First-principles data

At the r2SCAN meta-GGA level, Ca3SnF2 (Cmcm) shows a cell volume per atom of 22.9 Å^3/atom.

At the DFT (PBEsol) level, trigonal HfTaNbC<sub>3</sub> (P3m1) (+1.2% (11-20) biaxial strain) shows a cell volume per atom of 11.5 Å^3/atom.

According to r2SCAN meta-GGA, Mg2Zn3O5 (Cm) (remark: without LO-TO splitting) has a highest optical phonon frequency at Γ of 595 cm^-1.

At the HSE06 hybrid DFT level, cubic Hf<sub>3</sub>Pb (Pm-3m) (remark: without LO-TO splitting) shows a highest optical phonon frequency at Γ of 134 cm^-1.